Simulation summary

Cl2 Mn1 (space group #60) | r²SCAN+U | average altermagnetic (AM) splitting of opposite-spin bands 0.045 eV | energy by which the lowest altermagnetic ordering is favored over its best non-AM competitor 8.7 meV per magnetic atom